Compound & Space group & Functional & Volume [Å³ per atom] \\
\hline
BaPbSr$_2$Hf$_4$O$_{12}$ & P4/mmm & DFT (PBE) & 14 \\